{"compound": "4H-SiC", "system": "defect pair of a Cl dopant on a C site and a Si antisite on the C site, 4H host, defect of charge +3 at the C site having 4 Si atoms 1.89 Å away", "method": "r2SCAN", "remark": "such values missed their lab check; the frozen core may make Si's shifts 10 to 20% too large", "defect-induced change in the 2p binding energy of one silicon atom 3.5 Å from the center of the defect (initial-state model, relative to the perfect crystal) [eV]": 0.43, "initial-state Si 2p ΔBE referenced to the defect-free host (1 atom, distance to defect center 3.6 Å, algebraic minimum over 2 nonequivalent sites at that distance) [eV]": 1.34, "initial-state Si 2p core-level shift (CLS, binding-energy scale) from pristine bulk for one atom in the shell 3.6 Å from the defect center, higher in value of the shell's 2 site classes [eV]": 1.96}